Computed values

C12H22ClNO4 in P2_1 was studied in r2SCAN+rVV10 shifted to the HSE06 gap, where its refractive index n (λ → ∞) equals 1.60, its ε_inf equals 2.56, its n(589 nm) equals 1.61, its birefringence in the long-wavelength limit equals 0.033, its birefringence Δn at 589 nm equals 0.035 and its Abbe number equals 69. Ba4Ga(CN2)N3 in P2_1/c was studied in r2SCAN shifted to the HSE06 gap, where its refractive index n (λ → ∞) equals 2.30, its ε_inf equals 5.28, its n(589 nm) equals 2.46, its birefringence in the long-wavelength limit equals 0.135, its birefringence Δn at 589 nm equals 0.138 and its direct absorption edge (α = 1 μm⁻¹) equals 2.77 eV. Li2HfBr6 in P-31m was studied in r2SCAN+rVV10 shifted to the HSE06 gap, where its refractive index n (λ → ∞) equals 1.96, its ε_inf equals 3.83, its n(589 nm) equals 2.01, its birefringence in the long-wavelength limit equals 0.017, its birefringence Δn at 589 nm equals 0.017 and its Abbe number equals 22. AgAu(CN)4 in P2/c was studied in r2SCAN shifted to the HSE06 gap, where its refractive index n (λ → ∞) equals 1.74, its ε_inf equals 3.03, its n(589 nm) equals 1.78, its birefringence in the long-wavelength limit equals 0.198, its birefringence Δn at 589 nm equals 0.213 and its Abbe number equals 24. Within r2SCAN shifted to the HSE06 gap, BaSr2SnO5 in Immm is found to have a refractive index n (λ → ∞) of 1.88, an ε_inf of 3.54, a n(589 nm) of 1.91, a birefringence in the long-wavelength limit of 0.016, a birefringence Δn at 589 nm of 0.017 and an Abbe number of 38. KBiMgF6 in P-31c was studied in r2SCAN shifted to the HSE06 gap, where its refractive index n (λ → ∞) equals 1.51, its ε_inf equals 2.27, its n(589 nm) equals 1.52, its birefringence in the long-wavelength limit equals 0.041, its birefringence Δn at 589 nm equals 0.041 and its Abbe number equals 44. Within r2SCAN shifted to the HSE06 gap + SOC, Ba3SrBi2S in Immm is found to have a refractive index n (λ → ∞) of 3.16, an ε_inf of 9.98, a n(589 nm) of 3.31, a birefringence in the long-wavelength limit of 0.247, a birefringence Δn at 589 nm of 0.261 and a direct absorption edge (α = 1 μm⁻¹) of 0.81 eV. Within r2SCAN shifted to the HSE06 gap, K2Na2IrO4 in P2_1/c is found to have a refractive index n (λ → ∞) of 1.91, an ε_inf of 3.65, a n(589 nm) of 2.02, a birefringence in the long-wavelength limit of 0.174, a birefringence Δn at 589 nm of 0.206 and a direct absorption edge (α = 1 μm⁻¹) of 2.56 eV. CsRb2ZrCl8 in P2/m was studied in r2SCAN+rVV10 shifted to the HSE06 gap, where its refractive index n (λ → ∞) equals 2.12, its ε_inf equals 4.49, its birefringence in the long-wavelength limit equals 1.012, its birefringence Δn at 589 nm equals 0.389, its direct absorption edge (α = 1 μm⁻¹) equals 1.82 eV and its computed absorption onset energy minus bandgap equals 0.00 eV. Within r2SCAN+U shifted to the HSE06 gap, Li6V5O12 in P1 is found to have a refractive index n (λ → ∞) of 2.60, an ε_inf of 6.77, a n(589 nm) of 2.54, a birefringence in the long-wavelength limit of 0.545, a birefringence Δn at 589 nm of 1.127 and a direct absorption edge (α = 1 μm⁻¹) of 1.48 eV. Within r2SCAN+U shifted to the HSE06 gap, BiNi2SnO6 in R3 is found to have a refractive index n (λ → ∞) of 2.65, an ε_inf of 7.04, a n(589 nm) of 2.61, a birefringence in the long-wavelength limit of 0.142, a birefringence Δn at 589 nm of 0.726 and a direct absorption edge (α = 1 μm⁻¹) of 1.16 eV. Within r2SCAN shifted to the HSE06 gap, ZnV2O6 in C2/c is found to have a refractive index n (λ → ∞) of 2.44, an ε_inf of 5.97, a n(589 nm) of 2.58, a birefringence in the long-wavelength limit of 0.321, a birefringence Δn at 589 nm of 0.385 and an Abbe number of 14.